crystal; space group; system; method; result
monoclinic Sn3GeSi2; Cm, no. 8; (010) surface, H-passivated thin film, t = 4.2 Å; DFT-HSE06; theoretical smallest direct gap 2.467 eV
LaRh6Si3Sb; P-6m2; Ge substituting for Si, 1 in 9; HSEsol; density of states within about 0.4 eV of the Fermi level 0.283 states/eV per atom